DFT results

| compound | space group | functional | result | experimental value |
|---|---|---|---|---|
| PrCoGe2 | Cmcm | DFT (r2SCAN) | density 7.60 g/cm³; energy above competing phases -19 meV/atom; states at Fermi level 0.35 per eV per atom | - |
| RuB4 | Pmmn | DFT (r2SCAN) | density 5.94 g/cm³; energy above competing phases 98 meV/atom; cohesive energy 6.30 eV/atom; states at Fermi level 0.05 per eV per atom | - |
| tetragonal CeSbSc | I4/mmm | DFT (r2SCAN) | density 6.00 g/cm³; cohesive energy 4.50 eV/atom | - |
| orthorhombic germanium(IV) selenide (GeSe$_2$) | Ibam | r2SCAN+rVV10 | density 4.40 g/cm³; energy above competing phases 40 meV/atom; cohesive energy 3.42 eV/atom | GeSe2 (amorphous): density 4.16 g/cm³ (293 K); GeSe2 (phase not stated): cohesive energy 3.14 eV per atom (heats of formation) |